First-principles data

cubic TaAlMgSrO6 in F-43m
functional: revPBE
remark: doubtful: it includes the strain energy of another functional's geometry
enthalpy of mixing ΔH_mix from the Fm-3m end members Sr2AlTaO6 and Mg2AlTaO6: 10.02 meV/atom